Al2HgS4 in #82, point defect Cd_Al (site 1 of 2), substituted fraction x = 1/10
functional: r²SCAN+D3(BJ)-ATM
total spin moment per cell: 0.997 μ_B
largest on-site spin moment: 0.099 μ_B

Zn4Mg4S5Te3 in #156, point defect Te_i (q = 0), 64 atoms/cell
functional: LDA
calculated electronic gap between occupied and empty levels: 0.181 eV

NiScP in #62, (010) face, d_slab = 7.4 Å
functional: HSE06
remark: doubtful: it includes the strain energy of another functional's geometry
surface energy σ: 2.1 J m-2

Pt2CoFe in #139
functional: PBEsol+SOC
magnetic moment per atom: 1.3 μB per atom

Ti4P3 in #220
functional: r2SCAN
electronic density of states near the Fermi level (within about 0.4 eV): 0.664 states/eV per atom

Ir5La2B4 in #69, point defect V_B (q = 0), 33 atoms/cell
functional: PBEsol
electronic density of states near the Fermi level (within about 0.4 eV): 0.226 states/eV per atom

Mo5W6Nb in #71, (001) face, d_slab = 6.7 Å
functional: BEEF-vdW
work function Φ: 4.9 eV

PbAuNaSe2 in #2, point defect Au_i (q = 0), 30 atoms/cell
functional: SCAN+rVV10
calculated maximum bandgap in the neighbourhood of the Fermi energy: 0.909 eV
calculated electronic gap between occupied and empty levels: 0.000 eV

Sr2RbO6I in #148, point defect Te_I, substituted fraction x = 1/4
functional: HSE06
energy of substitution: -0.8 eV

CuNiPtMo9 in #99, point defect Nb_Mo (next to 8 Mo and 4 Ni), substituted fraction x = 1/36
functional: r²SCAN+SOC
remark: doubtful: it includes the strain energy of another functional's geometry
energy of substitution: -0.1 eV

Cu2CdGeSSe3 in Cm, (010) surface, 16.0 Å film
functional: r2SCAN
surface energy σ: 0.5 J m-2

NbTiCAs in #186
functional: LDA
electronic density of states near the Fermi level (within about 0.4 eV): 0.316 states/eV per atom

RhTa2Zr2 in #139
functional: PBEsol
lowest ω_opt(Γ) (< 0 if imaginary): 84.05 cm-1

Ir2TaTi in #123, point defect Nb_Ta, substituted fraction x = 1/8
functional: r²SCAN+D3(BJ)
energy of substitution: 0.0 eV

VSc3O6 in #148, point defect Ti_V (site 2 of 2), substituted fraction x = 1/4
functional: PBEsol
electronic density of states near the Fermi level (within about 0.4 eV): 0.373 states/eV per atom
spin polarization near the Fermi level: 80.80 %
total spin moment per cell: 7 μ_B
largest on-site spin moment: 1.783 μ_B

ScCoGa3 in Pm-3m, Si substituting for Ga (14-fold site), 1 in 18
functional: HSE06
electronic density of states near the Fermi level (within about 0.4 eV): 0.324 states/eV per atom